Computed values

* rocksalt zirconium nitride, (001) biaxial strain, ε = +2.4%: PET-MAD-S 1.6 (machine-learned potential) wavenumber of the lowest-lying optical phonon at the Brillouin zone centre (negative if imaginary) 414.0 cm⁻¹
* orthorhombic CdInGaS4 (cadmium indium gallium sulfide) (P222): r²SCAN+rVV10 (remark: doubtful) hole effective mass (harmonic mean over directions) 0.505 m_e